Computed values

Zn diffusion along the (20-21)[1-210] symmetric tilt grain boundary in hcp Ru by r²SCAN (remark: this method missed its lab check) → activation energy Q for diffusion parallel to [1-210], incl. any defect formation 3.11 eV, activation energy Q for diffusion parallel to [10-1-4], incl. any defect formation 4.52 eV, activation energy in the easiest direction minus the bulk value -1.61 eV, minimum Q_gb plus segregation energy, relative to lattice diffusion -2.36 eV
Si diffusion along the Σ3(112)[1-10] symmetric tilt GB in fcc Rh by RPBE (remark: the same calculation in r2SCAN missed its lab check) → activation energy Q for diffusion parallel to [1-10], incl. any defect formation 1.55 eV, activation energy Q for diffusion parallel to [11-1], incl. any defect formation 2.02 eV, activation energy in the easiest direction minus the bulk value -1.07 eV, minimum Q_gb plus segregation energy, relative to lattice diffusion -1.47 eV
Ti diffusion along the Σ3(111)[1-10] symmetric tilt GB in fcc Cu by r²SCAN (remark: this method missed its lab check) → activation energy Q for diffusion parallel to [1-10], incl. any defect formation 1.83 eV, activation energy Q for diffusion parallel to [11-2], incl. any defect formation 1.83 eV, activation energy in the easiest direction minus the bulk value -0.04 eV, minimum Q_gb plus segregation energy, relative to lattice diffusion -0.03 eV
in-plane diffusion of Si in the Σ3 (111)/[1-10] symmetric tilt GB of BCC W by PBEsol (remark: the same calculation in r2SCAN missed its lab check) → activation energy Q for diffusion parallel to [1-10], incl. any defect formation 2.34 eV, activation energy Q for diffusion parallel to [11-2], incl. any defect formation 2.34 eV, activation energy in the easiest direction minus the bulk value -2.64 eV, minimum Q_gb plus segregation energy, relative to lattice diffusion -4.04 eV